DFT results

At the RPBE + transition-state theory with r2SCAN vibrations level, dipalladium silicide in P-62m, #189 (0.2 atomic percent excess palladium) (remark: the same calculation in r2SCAN missed its lab check on diffusion in compounds; the vibrations may not be converged with the k-points; a lower path may exist; may not be converged with the cell's size; the crystal distorts easily, so it may depend on the cell; may be far off, as the crystal is nearly unstable) shows a log10 of the net-transport (not tracer) diffusivity of Si in cm²/s at 100 °C (in the basal plane) of -31.5, a log10 of the net-transport (not tracer) diffusivity of Si in cm²/s at 300 °C (in the basal plane) of -22.3 and a log10 of the net-transport (not tracer) diffusivity of Si in cm²/s at 400 °C (in the basal plane) of -19.8.
At the PBEsol + transition-state theory with r2SCAN vibrations level, CoSi in P213 (0.2 at.% excess Co) (remark: the same calculation in r2SCAN missed its lab check on diffusion in compounds; the vibrations' electronic state is unsure; a lower path may exist) shows a log10 of the net-transport (not tracer) diffusivity of Si in cm²/s at 100 °C of -32.6, a log10 of the net-transport (not tracer) diffusivity of Si in cm²/s at 300 °C of -21.9 and a log10 of the net-transport (not tracer) diffusivity of Si in cm²/s at 400 °C of -19.0.